Simulation summary

bilayer of GaSe-type Ga2SSe (S-Ga-Ga-Se from the bottom) on H-MoTe2 in AbA CaaC stacking, sites lettered from the bottom, anions in capitals, strained to a common lattice; r2SCAN+rVV10 (remark: not checked against measurements); energy relative to AbA BccB stacking 9.87 meV per unit cell; interlayer spacing between the facing atomic planes 3.432 Å; electrostatic potential step (vacuum above minus below) 276.1 mV; interlayer shear mode of rigid layers 12.6 cm-1; interlayer breathing mode of rigid layers 24.6 cm-1; electron transfer from the lower layer to the upper -1.24 ×10¹² cm⁻²